[transition-state theory on optB88-vdW//r2SCAN+rVV10] bare Cu(111), reaction [C6H6N]* + Ta(NtBu)(NMe2)3 → NMe2* + [C6H6N]Ta(NtBu)(NMe2)2 (Ta(NtBu)(NMe2)3 = (tert-butylimido)tris(dimethylamido)tantalum) at a full inhibitor layer of aniline (bound by aniline → C6H6N* + ½ H2; 5.4 per nm²), less one molecule per cell,, 1.48 nm² cell, gas at 10 Pa (remark: not checked against measurements; a surface atom is drawn up, over an unknown barrier; no saddle was found; the products lie above the transition state; with estimated vibrations): common logarithm of the net per-site reaction rate in s⁻¹ at 150 °C, competition from other reactions ignored = -18.9, common logarithm of the net per-site reaction rate in s⁻¹ at 250 °C, competition from other reactions ignored = -14.9, common logarithm of the net per-site reaction rate in s⁻¹ at 350 °C, competition from other reactions ignored = -12.2
[r2SCAN+rVV10] amorphous SiO2 with 4.1 OH/nm², reaction C5H10F3OSi* + H* → C5H11F3OSi at a full inhibitor layer of (dimethylamino)dimethyl(3,3,3-trifluoropropyl)silane (bound by SiMe2(C2H4CF3)(NMe2) + H* → SiC5H10F3* + C2H7N; 2.1 per nm²), 1.45 nm² cell (remark: this method missed its lab check on layers' densities and losses; one patch of a glass that a learned potential made; the reference surface relaxed to a lower form; the slab has a lower form): ΔE_rxn (adsorbed products) = 2.10 eV, energy change of reaction, with the gaseous product released from the surface = 2.99 eV, desorption energy E_des of the gas-phase product = 0.88 eV
[HSE06-D3(BJ)//r2SCAN+rVV10] amorphous HfO2 with 6.7 OH per nm², reaction acetone → acetone* (bound by its C and its O), 1.19 nm² cell (remark: r2SCAN+rVV10 missed its lab check on barriers; one patch of a glass that a learned potential made): energy barrier with respect to the adsorbed state = 0.54 eV, saddle-point energy relative to the isolated reactants = -0.54 eV
[optB88-vdW//r2SCAN+rVV10] clean Mo(110), reaction MoF6 → MoF5* + F* at a full inhibitor layer of butanal (bound by butanal → C4H7O* + ½ H2; 5.9 per nm²), 1.54 nm² cell (remark: not checked against measurements; the inhibitors move aside, over an unknown barrier): reaction energy with the products still adsorbed, referenced to the separated reactants = -1.19 eV
[RPBE//r2SCAN+rVV10] bare TaN(100), cubic phase, distorted, reaction C2H3O2* → CH3* + CO2 at a full inhibitor layer of acetic acid (bound by AcOH → C2H3O2* + ½ H2; 5.2 per nm²), 1.54 nm² cell (remark: r2SCAN+rVV10 missed its lab check on layers' densities and losses; a structure isn't fully relaxed; the ideal slab's distortion is peculiar to this cell): energy change of reaction, with the gaseous product released from the surface = 1.86 eV, desorption energy E_des of the gas-phase product = -0.24 eV
[transition-state theory on optB88-vdW//r2SCAN+rVV10] clean Ru(0001), methanesulfonic acid adsorbed, 1.01 nm² cell (remark: not checked against measurements; a lower, reacted state exists): Arrhenius Ea for molecular desorption at 250 °C = 0.86 eV, log10 of the molecular desorption rate constant in s⁻¹ at 150 °C = 6.9, log10 of the molecular desorption rate constant in s⁻¹ at 250 °C = 8.9, log10 of the molecular desorption rate constant in s⁻¹ at 350 °C = 10.2, log10 of the molecular desorption rate constant in s⁻¹ at 450 °C = 11.1
[transition-state theory on r2SCAN+rVV10] clean W(110), triethylaluminium adsorbed on a full inhibitor layer of aniline (bound by aniline → C6H6N* + ½ H2; 2.7 per nm²), less one molecule per cell,, 1.48 nm² cell, gas at 10 Pa (remark: not checked against measurements; with estimated vibrations): log10 of the equilibrium fractional coverage by the intact molecule at 250 °C, ignoring reactions = 0.0
[transition-state theory on optB88-vdW//r2SCAN+rVV10 (no better than guessing on published processes)] bare Mo(110) versus 4H-SiC(0001), with one H on each top Si atom, initial uptake of MoF6 with no inhibitor, precursor at 10 Pa (remark: r2SCAN+rVV10 missed its lab check on sticking probabilities; first steps on ideal surfaces, not a film's selectivity; the limits are for a further step that takes 1 s or no time; this approach missed its lab check on selectivity; uptake on Mo(110) may be too high): lower bound on log10[r(Mo(110))/r(H:SiC)] at 250 °C = 15.0, lower bound on log10[r(Mo(110))/r(H:SiC)] at 400 °C = 12.5, lower bound on log10[r(Mo(110))/r(H:SiC)] at 550 °C = 10.9, maximum estimated log10 of the Mo(110) to H-terminated SiC uptake-rate ratio at 250 °C = 26.1, maximum estimated log10 of the Mo(110) to H-terminated SiC uptake-rate ratio at 400 °C = 21.2, maximum estimated log10 of the Mo(110) to H-terminated SiC uptake-rate ratio at 550 °C = 17.9
[r2SCAN+rVV10] clean TiN (100) facet, full inhibitor layer of (dimethylamino)dimethyl(3,3,3-trifluoropropyl)silane (bound by SiMe2(C2H4CF3)(NMe2) → SiC7H15NF3* + ½ H2), 1.78 nm² cell, 1.7 molecules per nm² (remark: this layer may not form): average length of the C–Ti bonds anchoring the molecules to the surface = 2.21 Å, average length of the N–Ti bonds anchoring the molecules to the surface = 2.44 Å, mean qB of the largest adsorbed fragment of each molecule = -0.62 e, dipole moment change per cell with respect to the uninhibited surface (positive end outward = positive) = -0.30 e Å
[transition-state theory on optB88-vdW//r2SCAN+rVV10] bare Pt(111), reaction C4H7O* → C4H6O + H* at a full inhibitor layer of butanal (bound by butanal → C4H7O* + ½ H2; 5.4 per nm²), 1.67 nm² cell (remark: r2SCAN+rVV10 missed its lab check on layers' densities and losses; the reference surface relaxed to a lower form): activation energy of the forward reaction from the local Arrhenius slope at 250 °C = 1.01 eV, base-10 logarithm of the forward rate constant in s⁻¹ at 250 °C = 3.1, log10(k_rev/s⁻¹) at 250 °C = 7.1
[r2SCAN+rVV10] amorphous MoO3 with 4.1 OH per nm² (a model of molybdenum's native oxide), reaction O-H* + MoCl5 → O-MoCl4* + HCl at a full inhibitor layer of bis(dimethylamino)dimethylsilane (bound by SiMe2(NMe2)2 + H* → SiC4H12N* + C2H7N; 2.0 per nm²), 1.46 nm² cell (remark: not checked against measurements; from a constrained structure, not a true saddle; its electronic state is in doubt; one patch of a glass that a learned potential made): saddle-point energy relative to the isolated reactants = -0.29 eV, TS energy on the inhibited surface relative to that on the uninhibited surface, each at its best site = 0.01 eV
[r2SCAN+rVV10] clean Rh(111), reaction Hf(NMe2)4 → C8H23HfN4* + H* (by C-H scission; Hf(NMe2)4 = tetrakis(dimethylamido)hafnium) at a full inhibitor layer of (dimethylamino)trimethylsilane (bound by SiMe3(NMe2) → SiC5H14N* + ½ H2; 2.0 per nm²), less one molecule per cell,, 0.99 nm² cell (remark: not checked against measurements; r2SCAN+rVV10's magnetism here may be an artefact): saddle-point energy relative to the isolated reactants = -0.81 eV, energy barrier with respect to the adsorbed state = 0.46 eV, TS energy on the inhibited surface relative to that on the uninhibited surface, each at its best site = 2.83 eV, reaction energy with the products still adsorbed, referenced to the separated reactants = -1.57 eV
[transition-state theory on rev-vdW-DF2//r2SCAN+rVV10] amorphous Al2O3 with 7.2 OH/nm², reaction MoCl5 → MoCl5* (between the inhibitors) at a full inhibitor layer of bis(dimethylamino)dimethylsilane (bound by SiMe2(NMe2)2 + H* → SiC4H12N* + C2H7N; 1.8 per nm²), 1.11 nm² cell, gas at 10 Pa (remark: not checked against measurements; from a constrained structure, not a true saddle; one patch of a glass that a learned potential made; the slab has a lower form; the top may be a constrained point on the way into the layer; with estimated vibrations): Arrhenius activation energy of the reaction from the adsorbed state at 400 °C = 0.32 eV, log10(k_rev/s⁻¹) at 400 °C = 4.6, log10 of the forward rate per site in s⁻¹ at 400 °C, ignoring the reverse reaction = 0.8
[transition-state theory on rev-vdW-DF2//r2SCAN+rVV10] clean Ir(111), bis(ethylcyclopentadienyl)ruthenium adsorbed on a full inhibitor layer of (dimethylamino)trimethylsilane (bound by SiMe3(NMe2) → SiC5H14N* + ½ H2; 1.9 per nm²), less one molecule per cell,, 1.59 nm² cell (remark: not checked against measurements; with estimated vibrations): Arrhenius Ea for molecular desorption at 250 °C = 1.00 eV, log10 of the molecular desorption rate constant in s⁻¹ at 150 °C = 6.3, log10 of the molecular desorption rate constant in s⁻¹ at 250 °C = 8.6, log10 of the molecular desorption rate constant in s⁻¹ at 350 °C = 10.1
[transition-state theory on HSE06-D3(BJ)//r2SCAN+rVV10] amorphous Si3N4 with 4.3 NH2 and 4.3 NH per nm², reaction [C2H4S2]H* + Ru(EtCp)2 → [C2H4S2]Ru(EtCp)* + EtCpH (Ru(EtCp)2 = bis(ethylcyclopentadienyl)ruthenium) at a full inhibitor layer of 1,2-ethanedithiol (bound by ethanedithiol + NH2* → C2H5S2* + NH3; 3.4 per nm²), 1.16 nm² cell, gas at 10 Pa (remark: not checked against measurements; its edge-sharing tetrahedra may be unusually reactive; one patch of a glass that a learned potential made; the reference layer relaxed to a lower form; the slab has a lower form; with estimated vibrations): log10(k_rev/s⁻¹) at 250 °C = 4.6, log10 of the fraction of impinging molecules that react at 250 °C = -14.9
[transition-state theory on rev-vdW-DF2//r2SCAN+rVV10] Si0.5Ge0.5(100):OH,H with OH on Si and H on Ge in each dimer, alternating sides along the row, reaction Ge-H* + RuO4 → Ge-(RuO4·H)*, 1.22 nm² cell, gas at 10 Pa (remark: this method missed its lab check on sticking probabilities; a lower, reacted state exists; an electron probably moves on adsorption; its electronic state is in doubt; one random arrangement of the alloy): Arrhenius activation energy of the reaction from the adsorbed state at 250 °C = 0.03 eV, base-10 logarithm of the unimolecular rate constant from the adsorbed state in s⁻¹ at 250 °C = 11.7
[r2SCAN+rVV10] clean C54-TiSi2(001), reaction Hf(NMe2)4 → C8H23HfN4* + H* (by C-H scission; Hf(NMe2)4 = tetrakis(dimethylamido)hafnium), 1.57 nm² cell (remark: the slab has a lower form): zero-point energy difference between the transition state and the separated reactants = -0.06 eV
[transition-state theory on rev-vdW-DF2//r2SCAN+rVV10] bare WC(0001), ending in W, MoF6 adsorbed, 0.88 nm² cell, gas at 10 Pa (remark: not checked against measurements): log10 of the equilibrium fractional coverage by the intact molecule at 250 °C, ignoring reactions = 0.0
[transition-state theory on optB88-vdW//r2SCAN+rVV10] bare NiAl(110), MoCl5 adsorbed on a full inhibitor layer of butanethiol (bound by BuSH → C4H9S* + ½ H2; 6.5 per nm²), 0.92 nm² cell, gas at 10 Pa (remark: not checked against measurements; the adsorbed precursor is ionized, so this holds only at about one per cell; with estimated vibrations): log10 of the equilibrium fractional coverage by the intact molecule at 400 °C, ignoring reactions = -4.4
[transition-state theory on r2SCAN+rVV10] hydroxylated monoclinic ZrO2(-111), with 4.5 bridging OH per nm², carrying the product of O-H* + Mo(MeCp)(CO)2(NO) → O-Mo(CO)2(NO)* + MeCpH, reaction Mo(CO)2(NO)* + H2 → MoH(CO)2(NO)* + H* (with that H on an atom that held the fragment), 1.33 nm² cell, gas at 10 Pa (remark: not checked against measurements; the reference surface relaxed to a lower form): Arrhenius activation energy of the reaction from the adsorbed state at 250 °C = 0.43 eV, log10(ν / s⁻¹) of the reaction out of the adsorbed state at 250 °C = 9.4, base-10 logarithm of the unimolecular rate constant from the adsorbed state in s⁻¹ at 250 °C = 5.2, log10(k_rev/s⁻¹) at 250 °C = 1.2, log10 of the forward rate per site in s⁻¹ at 250 °C, ignoring the reverse reaction = -1.8
[r2SCAN+rVV10] clean Co(0001), MoCl5 adsorbed on a full inhibitor layer of butanethiol (bound by BuSH → C4H9S* + ½ H2; 6.1 per nm²), 1.47 nm² cell (remark: not checked against measurements; the adsorbed precursor is ionized, so this holds only at about one per cell): adsorption energy for molecular (undissociated) adsorption, negative if favourable = -1.23 eV
[transition-state theory on optB88-vdW//r2SCAN+rVV10] adsorbate-free (010) face of NiSi (Miller indices referred to the Pnma cell with b shortest), reaction Hf(NMe2)4 → C8H23HfN4* + H* (by C-H scission; Hf(NMe2)4 = tetrakis(dimethylamido)hafnium) at a full inhibitor layer of butanethiol (bound by BuSH → C4H9S* + H*; 4.4 per nm²), less one molecule per cell,, 1.13 nm² cell, gas at 10 Pa (remark: not checked against measurements; crowded by its periodic images; the inhibitors move aside, over an unknown barrier; the reference layer relaxed to a lower form; the slab has a lower form; with estimated vibrations): base-10 logarithm of the unimolecular rate constant from the adsorbed state in s⁻¹ at 250 °C = -10.2